Simulation summary

crystal & space group & case & theory & remark & heat of formation [eV per atom] & experiment \\
\hline
CoFeRu$_4$Sc$_6$ & Pmma, No. 51 & 2/2 SL & DFT-HSE06 & doubtful: it includes the strain energy of another functional's geometry & -0.6 & - \\
BiInO3 & P63/mmc & - & MACE-MPA-0 (machine-learned potential) & - & -1.5 & - \\
PdIrLaSb$_2$ & P4/nmm, No. 129 & - & DFT-PBEsol & - & -0.8 & - \\
Nb$_3$Ti$_3$Si$_2$ & P2$_1$/m, No. 11 & 2/2 SL & PET-MAD-S 1.6 (machine-learned potential) & - & -0.3 & - \\
Al$_3$PtCu & P2/m, No. 10 & 1/1 SL & DFT-PBEsol & - & -0.6 & - \\
ε-Fe$_3$C & - & - & DFT-PBEsol & - & 0.0 & Fe3C (Pnma): formation enthalpy = 5 kcal/mol, or 0.0542 eV/atom (298 K) \\
Sc$_2$AgCuS$_4$ & P222$_1$, No. 17 & 2/2 SL & DFT-HSE06 & - & -1.3 & - \\
Ni$_8$FeCr & P4/n, No. 85 & 2/2 SL & DFT-r2SCAN & - & 0.0 & - \\
SnNi$_2$La$_2$SiN$_2$ & P4mm, No. 99 & 1/1 SL & DFT-r2SCAN & - & -1.0 & - \\
Au$_2$YLaO$_4$ & P$\bar{6}$m2, No. 187 & 2/2 SL & MACE-MPA-0 (machine-learned potential) & - & -2.3 & - \\
GaCoMnMo & F$\bar{4}$3m, No. 216 & - & DFT-PBEsol & - & -0.1 & - \\
SnZn$_2$Co$_2$Ge & Cm, No. 8 & 2/2 SL & rMS-RPBEl & doubtful: it includes the strain energy of another functional's geometry & -0.1 & - \\
SnAlPd$_2$ & Pmc2$_1$, No. 26 & 1/1 SL & DFT-r2SCAN & - & -0.6 & - \\
Pd$_2$S & P6$_3$/mmc, No. 194 & - & PET-MAD-S 1.6 (machine-learned potential) & - & -0.2 & - \\
Ga$_2$TeSe & - & sheet & r2SCAN+D3(BJ) & - & -0.5 & - \\
Au$_{10}$CrTi & Pmma, No. 51 & 2/2 SL & DFT-PBEsol & - & -0.1 & - \\
ZnPd$_2$Zr & P6$_3$/mmc, No. 194 & - & SCAN & doubtful: it includes the strain energy of another functional's geometry & -0.7 & - \\
PtNiFeV & P4/mmm, No. 123 & 1/1 SL & DFT-PBEsol & doubtful & -0.3 & - \\
In$_4$AgNi & P4/nbm, No. 125 & 1/1 SL & DFT (LDA) & doubtful: it includes the strain energy of another functional's geometry & -0.1 & - \\
NiCoPdPt$_3$Si$_3$Ge$_3$ & P1, No. 1 & 2/2 SL & MACE-MPA-0 (machine-learned potential) & - & -0.4 & - \\
AlMnV$_2$ & P4$_2$/mmc, No. 131 & - & DFT (LDA) & doubtful: it includes the strain energy of another functional's geometry & -0.2 & - \\
Mn$_2$Mo$_2$VTaGe$_2$ & P$\bar{4}$m2, No. 115 & 1/1 SL & DFT-r2SCAN & doubtful: it includes the strain energy of another functional's geometry & -0.1 & - \\
AlGaO$_3$ & R3c, No. 161 & - & DFT (LDA) & doubtful: it includes the strain energy of another functional's geometry & -2.9 & - \\
Ga$_2$Ni$_4$FeMn & P4/mmm, No. 123 & - & MACE-MPA-0 (machine-learned potential) & - & -0.3 & - \\
Pt$_2$FeMo & P4/mmm, No. 123 & - & AM05 & doubtful: it includes the strain energy of another functional's geometry & -0.3 & - \\
Sn$_2$Zr$_2$S$_5$Se$_2$Te & P3m1, No. 156 & 2/2 SL & r2SCAN+D3(BJ) & - & -1.1 & - \\
TiRh4Cd2Al & P4/mmm & - & PET-MAD-S 1.6 (machine-learned potential) & - & -0.6 & - \\
PtLaGe$_2$ & Cmcm, No. 63 & - & mBEEF & doubtful: it includes the strain energy of another functional's geometry & -1.1 & - \\
MgSrO$_4$ & C2, No. 5 & - & DFT (LDA) & doubtful: it includes the strain energy of another functional's geometry & -2.1 & - \\
AuCeGe & P6$_3$mc, No. 186 & - & DFT-PBEsol & - & -0.7 & - \\
PdNiCo$_2$Si$_4$ & P1, No. 1 & 1/1 SL & PET-OMat-S (machine-learned potential) & - & -0.5 & - \\
Pd$_4$Mn$_2$SiGe & Amm2, No. 38 & 1/1 SL & DFT-PBEsol & - & -0.4 & - \\